{"compound": "orthorhombic Al2 In1 P3", "space_group": "No. 44", "method": "SevenNet-0+D3(BJ) (machine-learned potential)", "G_Hill [GPa]": 31.55, "Hill-averaged Young's modulus [GPa]": 84.31, "ν_VRH": 0.336, "empirical-model Hv [GPa]": 4.764, "longitudinal wave speed c_L in a polycrystal [km/s]": 6.205, "speed of sound (shear waves, polycrystal) [km/s]": 3.082}
{"compound": "orthorhombic S3 Sn4 Te1", "space_group": "No. 38", "system": "+1.6% biaxial strain in the (100) plane", "method": "SevenNet-0 (machine-learned potential)", "cell volume per atom [A^3/atom]": 29}